Simulation summary

Within DFT (r2SCAN), the (1 1 0) Sc$_2$ZrO surface (Cmmm) is found to have a workfunction of 3.52 eV.

Within PBE0, Ca$_3$La$_2$YAg$_3$F$_{18}$ (P3) is found to have a V/N of 13.7 Å3/atom.

Within the study of adsorption in HSE06 (starting from r2SCAN's structures), the (1 2 1) orthorhombic BaNi$_2$P$_4$ surface is found to have a COOH adsorption energy (HSE06) of -0.65 eV, an adsorption energy of COOH relative to that of HCOO at the HSE06 level of 0.683 eV and a HCOO adsorption energy (HSE06) of -1.34 eV.

the (1 1 1) BaGaAlS$_4$ surface (Fddd) was studied in r2SCAN+rVV10, where its surface energy equals 0.67 J/m2.

MnFe$_6$Si (Cmmm) was studied in DFT (r2SCAN), where its D$_{calc}$ equals 7.47 g cm⁻³, its E$_{compound}$ − E$_{competing}$ phases equals 84 meV/atom, its atomisation energy per atom equals 4.54 eV per atom and its DOS at the Fermi level equals 0.53 per eV per atom.

Within DFT (r2SCAN), CaNi$_4$Sb$_2$ (I4/mcm) is found to have a D$_{calc}$ of 7.60 g cm⁻³, an E$_{compound}$ − E$_{competing}$ phases of 15 meV/atom, an atomisation energy per atom of 4.06 eV per atom and a DOS at the Fermi level of 0.57 per eV per atom.

Within DFT (r2SCAN), Mg2Ge2As3P (C2) (remark: no self-trapped carrier was found) is found to have a self-trapped hole (STH) binding energy of 0.00 eV.

Within r2SCAN+D4, TiMo$_7$S$_{16}$ (Cm) is found to have a bulk elastic modulus of 55 GPa.